## the reaction CH2C(O)CHNCH2O* + O* → CH2C(O)CHNCHO* + OH* on Cu(111)
optB88-vdW//rev-vdW-DF2 results
remark: not checked against measurements
reaction energy (each species adsorbed separately): -0.49 eV

## 4H-silicon carbide, B–O complex (B_C–O_C), minimum-energy configuration at every charge state
DD-r2SCAN results
remark: not checked against measurements
lowest principal value of the elastic dipole (positive if it expands the crystal) (charge +1, Fermi level at the valence band top): 4.3 eV
middle principal value of the elastic dipole (positive if it expands the crystal) (charge +1, Fermi level at the valence band top): 4.9 eV
highest principal value of the elastic dipole (positive if it expands the crystal) (charge +1, Fermi level at the valence band top): 7.1 eV

## tetragonal (P42/nmc) phase of ZrO2 doped with Bi on 18.8% of cation sites, with 4.69% of the O sites vacant for charge compensation, fully relaxed, single Zr26Bi6O61 SQS
DFT (r2SCAN) results
remark: the same calculation in r2SCAN+rVV10 missed its lab check; the tetragonal cell is distorted, and is tetragonal only on average; the cell is held, and may deform if free
mean static permittivity (at fixed strain): 44.3
lowest principal static permittivity (at fixed strain): 31.2
middle principal static permittivity (at fixed strain): 46.6
highest principal static permittivity (at fixed strain): 55.1

## transition state in the aqueous cleavage of the Al-O bond of Al(OH)F(H2O)-OAl(OH)2(H2O) (a cluster model of Al2O3) by OH⁻, 3 further explicit waters, etchant at 1 mol/L, hydrolysis; at this point: Al-O breaks
ωB97M-V/SMD//B3LYP-D4 results
Al-O Wiberg bond order (bond to the leaving group): 0.12
intrinsic atomic orbital charge on the central Al: 1.55 e
intrinsic atomic orbital charge on the leaving O: -0.93 e

## O_i defect in amorphous In-Zn oxide, cation ratio In:Zn = 1:2, at a site where it rests at charge 0 as a peroxide ion, with O bonded to Zn at 1.95 Å, Zn at 2.30 Å, In at 2.31 Å, and O bonded to Zn at 1.93 Å, Zn at 2.11 Å, Zn at 2.41 Å
HISS results
remark: a learned potential made the glass; not checked against measurements, and a related check on crystals missed; one site in one model
transition level below conduction band (0/-2): 0.99 eV
transition level above valence band (0/-2): 1.94 eV

## calcium–niobium neutral-atom pair in isolation, lowest-energy spin-unrestricted solution found
scalar-relativistic r2SCAN results
net number of unpaired spins (0.6 Å apart): 1
net number of unpaired spins (0.7 Å apart): 1
net number of unpaired spins (0.8 Å apart): 1
net number of unpaired spins (0.9 Å apart): 1
net number of unpaired spins (1 Å apart): 3
net number of unpaired spins (1.1 Å apart): 3

## gaseous CoCl2(NH2), name: amidodichlorocobalt
r2SCAN-D4//ωB97X-D3(BJ) results
remark: the triplet is spin-contaminated, so the true gap may differ much
electronic energy of the triplet relative to the quintet: 0.60 eV

## freestanding (011)-oriented ZrO2 thin film 8 cation layers thick, cut from the ferroelectric orthorhombic Pca2_1 phase, polarization along c, 1 F⁻ adsorbed on the positive surface and 1 H⁺ on the negative surface per 38 Å² cell
r2SCAN+rVV10 results
remark: the same calculation in HSE06 missed its lab check; sensitive to the arrangement of H; the k-mesh can miss a band edge
ionisation energy (from the bulk band edge, polarization's positive face): 8.49 eV
ionisation energy (from the bulk band edge, polarization's negative face): 6.11 eV

## θ-CuAl2 (I4/mcm), (100) top surface, current in that plane and perpendicular to [001], single crystal with fully diffuse surfaces
r2SCAN + a Boltzmann size-effect model results
remark: not checked against measurements; its bulk resistivity comes from a calculation that missed its lab check
thin-film resistivity at 295 K (5 nm thick): 13.2 μΩ cm
thin-film resistivity at 295 K (10 nm thick): 9.67 μΩ cm
thin-film resistivity at 295 K (20 nm thick): 7.64 μΩ cm

## pseudomorphic Pt film on the bare Ti-terminated TiN(111) surface, 2 ML
r2SCAN+rVV10 results
remark: the slab's magnetism may be an artefact
work function: 5.84 eV
shortest distance from the first layer to substrate Ti: 2.64 Å
Bader charge per atom of the first layer: -0.61 e
magnitude of the top layer's Hirshfeld spin moment per atom: 0.00 μB
top layer's d-band centre relative to the Fermi level: -1.76 eV

## gaseous Sb(OEt)⁻, doublet, anion of: ethoxoantimony
ωB97X-D3(BJ) results
zero-point energy: 1.884 eV

## the reaction MoOBr4* → MoOBr3* + Br* on Si-terminated tetragonal MoSi2(112)
rev-vdW-DF2 results
remark: further bonds break past the saddle
Mo-Br distance in the transition state (breaking bond): 3.03 Å
magnitude of the transition state's imaginary frequency (rigid slab): 43 cm-1
net Bader charge on the adsorbate in the transition state: -2.11 e
zero-point correction to the forward barrier: -0.01 eV

## TiN (100), bare, reaction Zr(NMe2)4 → Zr(NMe2)3* + NMe2* (Zr(NMe2)4 = tetrakis(dimethylamido)zirconium), 10 Pa gas pressure, 1.16 nm² cell
transition-state theory on r2SCAN+rVV10 results
remark: this method missed its lab check on sticking probabilities; crowded by its periodic images; the product can fall back, so it assumes a further step that takes 1 s; with estimated vibrations
log10 of the net rate per site in s⁻¹, ignoring competing reactions (150 °C): -8.1
log10 of the net rate per site in s⁻¹, ignoring competing reactions (250 °C): -6.9
log10 of the net rate per site in s⁻¹, ignoring competing reactions (350 °C): -6.0
log10 of the net rate per site in s⁻¹, ignoring competing reactions (450 °C): -5.4

## an extra Co atom in amorphous SiO2, mean over cells' lowest sites
DFT (r2SCAN) results
remark: not checked against measurements; a learned potential made the glass
transition level above valence band (+2/+1): 1.88 eV
transition level above valence band (+1/0): 3.89 eV
transition level above valence band (0/-1): 4.77 eV

## nitrogen–bismuth neutral-atom pair in isolation, state: lowest found, energy reference: free atoms
scalar-relativistic Hartree-Fock results
remark: not checked against measurements
interaction energy (0.2 Å apart): 9180.5 eV
interaction energy (0.25 Å apart): 5735.1 eV
interaction energy (0.3 Å apart): 3736.8 eV
interaction energy (0.35 Å apart): 2531.7 eV
interaction energy (0.4 Å apart): 1783.5 eV
interaction energy (0.45 Å apart): 1293.8 eV

## GeH2(SiH3)–SiH3 + H2O (aqueous Ge–Si cleavage assisted by NH3, SiGe cluster model), direct mechanism with no adduct intermediate, 3 additional explicit waters, etchant concentration 1 mol/L
PBE0-D3(BJ)/SMD//B3LYP-D4 results
remark: this method missed its lab check; the change with temperature is unreliable; ωB97M-V's barriers for Ge and SiGe are far above those from measured etch rates
log10 of the Eyring rate per bond in s⁻¹ (80 °C, 1 mol/L of etchant): -11.2

## OH-terminated amorphous HfO2 (6.7 OH nm⁻²), (cyclopentadienyl)tris(dimethylamido)hafnium adsorbed on a full inhibitor layer of isopropanol (bound by iPrOH + OH* → C3H7O* + H2O; 5.0 per nm²), less one molecule per cell,, in-plane cell area 1.19 nm²
transition-state theory on HSE06-D3(BJ)//r2SCAN+rVV10 results
remark: not checked against measurements; one patch of a glass that a learned potential made; with estimated vibrations
log10 of the rate constant of molecular desorption in s⁻¹ (150 °C): 11.5
log10 of the rate constant of molecular desorption in s⁻¹ (250 °C): 12.9

## B at the Σ11(332)[1-10] STGB in bcc Mo, at interstitial sites, 4.3 atoms nm⁻² of solute
LAK + Landauer transport results
remark: the same calculation in r2SCAN missed its lab check on pure metals' clean boundaries; may not be converged
specific resistance added to the clean boundary's: 0.179 fΩ m²
specific resistance: 1.14 fΩ m²
mean electron reflection probability: 56.8 %
Landauer conductance per area: 0.4999 ×10¹⁵ S/m²

## the gas-phase dissociative electron attachment e⁻ + Ta(NtBu)Br → TaBr + NtBu⁻
r2SCAN-D4//ωB97X-D3(BJ) results
remark: not checked against measurements; includes a large, rough spin-orbit shift; a ground state's spin is unsure
thermochemical threshold energy at 0 K: 5.87 eV

## the aqueous cleavage of the Si-O bond of SiF3-OSi(OH)3 (a cluster model of SiO2) by NH3, 3 further explicit waters, etchant at 1 mol/L, associative path
ωB97M-V/C-PCM//B3LYP-D4 results
remark: this method missed its lab check
Gibbs energy barrier at 25 °C (largest rise from the reactants or any minimum reached first, even off the path): 71.1 kJ/mol
log10 of the Eyring rate per bond in s⁻¹ (25 °C, 1 mol/L of etchant): 0.3

## product complex for the gas-phase ligand-exchange reaction WF6 + AlH3 → WHF5 + AlH2F, total electron spin 0
ωB97X-D3(BJ) results
Al-F distance (bond that the reaction forms): 1.64 Å
Al-F Mayer bond order (bond that the reaction forms): 1.13

## In/Sb co-substituted anatase TiO2 with 4 In and 4 Sb on the Ti sublattice per 8 f.u., lowest-energy arrangement identified, zero stress, space group I-4m2
r2SCAN+rVV10 results
remark: not checked against measurements
shortest lattice constant: 3.950 Å
middle lattice constant: 3.950 Å
longest lattice constant: 10.549 Å
volume per formula unit: 41.15 Å³
largest displacement from an ideal site: 0.24 Å

## amorphous Al2O3 with a surface OH density of 7.2 nm⁻², Ti atom (bonded to 4 F, and to 3 O of the surface) of intact adsorbed TiF4, adsorbate coverage of 0.90 per nm²
HSE06 ΔSCF on r2SCAN+rVV10 geometries results
remark: not checked against measurements; one small patch, and a learned potential made the glass; the surface is metastable, as it has a lower form; partly dissociated, with a bond stretched by over 18%; a bond of the surface opens; less sure, as electrons probably drifted into a level that the hole pulls down; less sure for a transition metal in a compound
core-level Ti 2p3/2 binding-energy shift (relative to Ti bonded to 4 F in gaseous TiF4): -3.20 eV

## iron–cesium neutral-atom pair in isolation, lowest state found, φ defined by V(r) = (Z_1Z_2e²/4πε_0r)φ(r)
scalar-relativistic r2SCAN results
remark: not checked against measurements
screening function (2.2 Å apart): 5.27e-05
screening function (2.4 Å apart): -2.51e-05
screening function (2.6 Å apart): -7.8e-05

## rhodium (Fm-3m), tensile axis ∥ [111], all other σij = 0
DFT (r2SCAN) results
remark: run without spin, though a magnetic state lies lower at the highest stress; past the first instability in r2SCAN
strain energy (at 10% tensile strain): 156.4 meV/atom
strain energy (at 12.5% tensile strain): 226.6 meV/atom
strain energy (at 15% tensile strain): 302.3 meV/atom
strain energy (at 17.5% tensile strain): 381.2 meV/atom
strain energy (at 20% tensile strain): 461.5 meV/atom
strain energy (at 22.5% tensile strain): 541.9 meV/atom

## tetragonal (P42/nmc) Hf0.5Zr0.5O2 with S on 3.12% of the anion sites, fully relaxed, single Hf16Zr16O62S2 SQS
DFT (LDA) results
remark: not checked against measurements; the tetragonal cell is distorted, and is tetragonal only on average
shortest edge of the pseudocubic cell: 5.061 Å
middle edge of the pseudocubic cell: 5.083 Å
longest edge of the pseudocubic cell: 5.167 Å

## iridium monosilicide(201) surface (Pnma), outer planes as cut: Si/Ir/IrSi/IrSi at depths of 0.0/0.4/0.6/1.6 Å, axes: 5.6 × 3.3 × 6.3 Å
RPBE//rev-vdW-DF2 results
remark: not checked against measurements
surface energy: 2.20 J/m²

## Al6Re (Cmcm), Re on Al's site, the 8e Al site
PBEsol + defect scattering theory results
remark: not checked against measurements; only the initial slope, as a whole at.% may add far less
residual resistivity in the dilute limit (averaged over directions): 107 μΩ cm per at.%

## amorphous SiO2 surface with 4.1 OH groups per nm², band of the O-H stretch of hydrogen-bonded OH bonded to Si (one mode per cell) at the reacting site before the step O-H* + (O)2HfCl2* → (O)3HfCl* + HCl (earlier: HfCl4 binds at O-H and loses Cl as HCl, then the grafted group loses Cl as HCl to another O-H), 1.5 nm² per periodic cell
rev-vdW-DF2 results
remark: such values missed their lab check in r2SCAN+rVV10; one small patch, and a learned potential made the glass
harmonic wavenumber: 3472 cm-1

## indium gallium zinc oxide (R3m), P on the O site (P_O), orientationally averaged, ordered configuration, Ga3Zn1-coordinated O site, defect charge -1, 1×10²⁰ defects per cm³, scattering by free carriers not included
HSE06 (partly with r2SCAN force constants) + T-matrix and Boltzmann transport results
remark: the same calculation in r2SCAN missed its lab check on dopants that give free carriers; the real, disordered material conducts heat much less well
lattice thermal conductivity at 300 K (with only the defect's mass change): 25.3 W/(m K)

## gas-phase reaction NbOCl3 → NbOCl2 + Cl
optB88-vdW//PBE0-D3(BJ) results
remark: not checked against measurements
reaction enthalpy at 298 K: 450.7 kJ/mol

## ordered Hf0.5Zr0.5O2 (Pc), Cu hopping between interstitial positions, an ordered alloy, path: the lowest for long-range travel along one line, charge +2
DFT (PBEsol) results
remark: not checked against measurements
migration barrier: 1.76 eV